Simulation summary

Compound	Symmetry	Method	⟨ε_∞⟩	Directionally averaged long-wavelength refractive index	Extraordinary minus ordinary refractive index
BiLu2O6Sb	R3, #146	DFT (r2SCAN)	4.025	2.006	-0.053